formula; symmetry; system; method; remark; result
AgCu2(110) slab; I4/mmm; 3.8 Å thick film; HSE06; -; work function 4.45 eV
BaPt4Si4; I4/m; -; HSE06; doubtful: it includes the strain energy of another functional's geometry; formation energy from the elements -0.97 eV per atom
Ag3Al(11-20) slab; R-3m; 5.8 Å thick film; EAM (force field); -; γ_surf 1.10 J m-2
Sr2Sn2Se3S; Cm; -; PBEsol; -; volume 27.8 Å^3/atom
K5H4F(100) slab; Immm; 7.8 Å thick film; HSE06; -; "extent of the slab's atomic coordinates along the surface normal 5.814 Å; shortest interatomic distance d_min 2.521 Å"
Ta2RuCoSi2(11-20) slab; R-3m; 7.8 Å thick film; PBEsol; -; work function 4.53 eV
Cu5Ge; Cmmm; Cu_Ge^{0} center, 36 atoms/cell; AM05; -; DOS near E_F (about ±0.4 eV) 0.316 states/eV per atom
SrS2O; Aea2; -; PBEsol; doubtful; "relative permittivity ε_r (electronic contribution, averaged over directions) 4.960; isotropically averaged refractive index n(λ → ∞) 2.227"
Ga4N3As(010) slab; Cm; 6.7 Å thick film; HSEsol; -; ionization potential (IP) 5.78 eV
MgCd2SeTe2; Imm2; In substituting for Cd (next to 2 Se and 2 Te), 1 in 10; HSE06; -; energy of substitution 1.21 eV
Sn2SiGe; P63mc; -; OFR2; doubtful: it includes the strain energy of another functional's geometry; energy of mixing ΔE_mix (reference states: SnGe and SnSi, both in space group P63/mmc) 3.906 meV atom⁻¹
Nb2TiVO8; Cmmm; -; PBEsol; -; wavenumber of the lowest-lying optical phonon at the Brillouin zone centre (negative if imaginary) 108.4 cm⁻¹
K2SrSnBr6; R3; neutral K interstitial, 30-atom cell; HSE06; -; maximum displacement of a host atom from its unrelaxed position 0.923 Å
UCu2Si2(100) slab; I4/mmm; 3.9 Å thick film; LDA; -; net magnetic moment μ 0.55 μB/atom
Co2NiCu(100) slab; I-4m2; 5.3 Å thick film; r2SCAN; doubtful: it includes the strain energy of another functional's geometry; γ_surf 2.26 J m-2
Ca3Pd8Au; Cm; V_Pd^{0} center (site 1 of 4), 36 atoms per supercell, pure elements as reference; PBEsol; -; formation energy E_f 1.36 eV